- cubic InP(111)B covered by rhombohedral KNdTe2(0001), fit 2: r2SCAN+rVV10 separation work 0.686 J/m2, shortest distance across the interface 2.83 Å, interface dipole (ID) -2.54 eV
- Im-3m Ta(110) on I41/a BaAu2O4(112): r2SCAN+rVV10 shortest distance across the interface 1.82 Å, interface dipole (ID) -0.388 eV
- tetragonal Pd4Se(001) on top of cubic Si(100): r2SCAN+rVV10 with HSE06 band edges (remark: this method failed a lab check: a barrier's change between two metals on one substrate) φBn 0.499 eV, φBp 0.617 eV
- P312 SrGeTeO6(11-20) on F-43m GaAs(100): r2SCAN+rVV10 separation work 1.37 J/m2, shortest distance across the interface 1.82 Å, interface dipole (ID) 0.836 eV